Computed values

r²SCAN predicts that Bi6TeO12 (R-3, no. 148) has a crystallographic density D_x of 8.79 g/cm^3, an energy relative to the most stable decomposition products of 12 meV/atom and an atomization energy per atom of 3.91 eV per atom.
r²SCAN predicts that Mn3Co4Ge (I4/mmm) has a crystallographic density D_x of 8.55 g/cm^3, an energy relative to the most stable decomposition products of 37 meV/atom, an atomization energy per atom of 4.25 eV per atom and a density of states at the Fermi level of 0.63 per eV per atom.
r²SCAN predicts that chromium orthoniobate (I4_1md, no. 109) has a crystallographic density D_x of 5.33 g/cm^3, an energy relative to the most stable decomposition products of 9 meV/atom and an atomization energy per atom of 6.25 eV per atom.
r²SCAN predicts that Zr2TcRh (Fm-3m, no. 225) has a crystallographic density D_x of 9.05 g/cm^3, an energy relative to the most stable decomposition products of 27 meV/atom, an atomization energy per atom of 6.46 eV per atom and a density of states at the Fermi level of 0.46 per eV per atom.
r²SCAN gives VMn3P4 (Pm, no. 6) a crystallographic density D_x of 5.29 g/cm^3, an energy relative to the most stable decomposition products of 10 meV/atom, an atomization energy per atom of 4.13 eV per atom and a density of states at the Fermi level of 0.42 per eV per atom.
r²SCAN predicts that LaIr2O6 (P-31m, no. 162) has a crystallographic density D_x of 8.38 g/cm^3, an energy relative to the most stable decomposition products of 56 meV/atom and an atomization energy per atom of 5.57 eV per atom.
r²SCAN gives FeCoB2 (P2_1/m, no. 11) a crystallographic density D_x of 7.24 g/cm^3, an energy relative to the most stable decomposition products of 39 meV/atom and a density of states at the Fermi level of 0.46 per eV per atom.
vdW-DF-cx gives GeSb4Se7 (P-3m1, no. 164) a crystallographic density D_x of 5.99 g/cm^3, an energy relative to the most stable decomposition products of -3 meV/atom and a density of states at the Fermi level of 0.00 per eV per atom.